Simulation summary

| compound | symmetry | theory | result |
|---|---|---|---|
| AuNa$_{2}$As | Cmcm | r²SCAN | energy separation between the two highest valence bands 0.08 eV |
| CCrNa2O7Si | P21/m, monoclinic | r²SCAN+U | enthalpy of formation -2.21 eV per atom |
| MgScAlO4 | Imma | r²SCAN | V$_{zz}$ at the Mg nucleus 0.73 ×10²¹ V/m²; quadrupole asymmetry parameter for magnesium 0.24; magnitude of the Mg quadrupole coupling constant 3.51 MHz; highest zero-field quadrupole resonance frequency of the Mg nuclei 1.04 MHz; V$_{zz}$ at the Sc nucleus 1.71 ×10²¹ V/m²; quadrupole asymmetry parameter for scandium 0.81 |
| PdSc$_{3}$Se | Cmcm | r²SCAN | 3d orbital population per Sc atom (occupied states) 1.8; DOS-weighted average of E − E$_{F}$ over occupied Sc 3d states -1.82 eV; 4d orbital population per Pd atom (occupied states) 9.2; DOS-weighted average of E − E$_{F}$ over occupied Pd 4d states -3.59 eV; 4p orbital population per Se atom (occupied states) 4.7; DOS-weighted average of E − E$_{F}$ over occupied Se 4p states -4.83 eV |